DFT results

C$_{10}$H$_{8}$B$_{2}$F$_{2}$ (space group P$\bar{1}$) | HSE06 | calculated minimum direct band gap 2.05 eV
KNa$_{11}$Al$_{4}$F$_{24}$ (space group R3) | r²SCAN | formation enthalpy -3.4 eV atom⁻¹
PaO2Br (space group Cmcm) | r²SCAN | ρ 6.43 g/cc | energy above the convex hull of competing phases -57 meV atom⁻¹ | E$_{coh}$ 6.61 eV atom⁻¹
rhombohedral Lu$_{6}$MoO$_{12}$ | r²SCAN | pressure coefficient of the mean refractive index 3.09 10⁻³ per GPa | largest stress-optical coefficient 6.23 per TPa | max. AOFM for longitudinal acoustic waves 2.14 10⁻¹⁵ s³/kg | highest value of the Brillouin figure n⁷p²/(ρv) 111 10⁻⁹ m² s/kg
Ta3B4 (space group Immm), (121) surface | r²SCAN | surface energy γ 2.8 J/m²
CsAcS$_{2}$ (space group R$\bar{3}$m) | r2SCAN+rVV10 | ρ 5.09 g/cc | energy above the convex hull of competing phases -114 meV atom⁻¹ | E$_{coh}$ 4.88 eV atom⁻¹
BiAlS$_{3}$ (space group Pnma) | r²SCAN | net magnetization 0.0 Bohr magnetons per atom
YZrTaN$_{4}$ (space group Pnma) | PBEsol | bulk modulus 153 GPa